* Mn substituting for Al at the non-ground-state (metastable) Σ5 (310)[001] symmetric tilt boundary in θ-CuAl$_{2}$, substituting for Al 1.2 Å from the boundary plane, one solute atom per 0.91 nm²: DFT (r2SCAN) (remark: not checked against measurements) energy of the segregated solute minus that of the solute on a substitutional site in bulk CuAl$_{2}$ -0.39 eV
* α-quartz silicon(IV) oxide, osmium substitutional on silicon, net spin 2 μB at charge +2 and 1 μB at charge +1: DFT (r2SCAN) (remark: the spin is unsure) mass-weighted atomic displacement between the relaxed +2 and +1 charge states 3.57 amu^½ Å, maximum atomic displacement between charge states +2 and +1 0.39 Å
* gaseous SeH(CF3), name: hydrido(trifluoromethyl)selenium: CCSD(T)//ωB97X-D3(BJ) VIE 10.27 eV
* a 4-atom Pt cluster on bare θ-TaN(0001), ending in Ta, unreacted with the surface: RPBE (remark: the same calculation in r2SCAN+rVV10 missed its lab check) energy of the heaped or upright form less the flat-lying form 2.25 eV
* initially bare RuAl(110), after adsorbing 4.0 S per nm², 1.00 nm² cell: rev-vdW-DF2//r2SCAN+rVV10 (remark: r2SCAN+rVV10 missed its lab check on level shifts; r2SCAN+rVV10's magnetism here may be an artefact) work function Φ 5.24 eV, change in surface work function compared with the surface before modification 0.31 eV
* aqueous conversion of [Hg(NO3)(H2O)5]⁺ (octahedral, singlet, ligand bound by 1 O) to [Hg(NO3)(H2O)4]⁺ (octahedral, singlet, ligand bound by 2 O), balanced by liquid water; ligand, in any protonation state: nitrate: r2SCAN-D4/SMD//B3LYP-D4 with no outer waters (remark: not checked against measurements) Gibbs energy change under standard-state conditions at 25 °C -5.4 kJ mol⁻¹
* amorphous gallium-zinc oxide (1:1 Ga:Zn), O atom (neighbours Ga at 1.87 Å (which has 3 O), Ga at 1.93 Å (5 O), Zn at 2.10 Å (4 O), Zn at 2.21 Å (5 O); 2.3 Å from the defect) at an O vacancy (charge +1; the missing O was bonded to 1 Ga and 2 Zn; nearest metals Ga at 1.8 Å, Zn at 2.1 Å, Zn at 2.2 Å, Ga at 2.9 Å and Ga at 3.3 Å): LAK on r2SCAN geometries (remark: a learned potential made the glass; this form is never the stable one in HSE06) s-orbital spin population in the atom's PAW sphere 0.009 electrons, l = 1 projected spin population in the atom's PAW augmentation sphere 0.094 electrons
* Mg/O co-substituted wurtzite Al$_{0.75}$Sc$_{0.25}$N (2.08% of cation sites Mg, 2.08% of anion sites O), stress-free, one quasi-random Al35Sc12MgN47O cell, uniform polarization reversal through the layered hexagonal structure: HSE06 on r2SCAN+rVV10 geometries calculated band gap (at the transition state) 3.1 eV
* bare amorphous Al$_{2}$O$_{3}$ surface, (dimethylamino)trimethylsilane adsorbed, 1.11 nm² cell, gas at 10 Pa: transition-state theory on HSE06-D3(BJ)//r2SCAN+rVV10 (remark: not checked against measurements; one patch of a glass that a learned potential made) log10 θ$_{eq}$ of the intact molecule at 250 °C, neglecting reactions 0.0
* pair of neutral Sc and Tl atoms in vacuum, lowest electronic state found, classical scattering by the repulsive part of the potential, by centre-of-mass energy: scalar-relativistic CCSD(T) (remark: not checked against measurements; less sure, as one determinant describes the pair poorly) MTCS at 100 eV 4.90 Å²
* Mo(110) surface with a 1/2 ML (2×1) oxygen overlayer in threefold sites, N atom (in C9H17N2Zr; bonded to 2 C and Zr) of reacted ZrCp(NMe2)3 (split into C9H17N2Zr (on Mo and O) and C2H6N (on Mo)), coverage 0.89 per nm²: PBEsol ΔSCF on r2SCAN+rVV10 geometries (remark: its lab check passed, but had no case like this; other products may be lower) N 1s core-level binding energy relative to E$_{F}$ (calibrated against one experimental peak) 398.07 eV
* the second intermediate in the aqueous cleavage of the Si-N bond of Si(NH2)2(OH)-NH2 (a cluster model of silicon nitride) by F⁻, 3 further explicit waters, etchant at 1 mol/L, associative path; at this point: adduct: ωB97M-V/SMD//B3LYP-D4 Wiberg bond index of the Si–N bond to the leaving group 0.38, IAO-derived charge of the silicon center 1.80 e, IAO charge on the leaving N -0.78 e, Wiberg bond index of the newly formed Si–F bond 0.48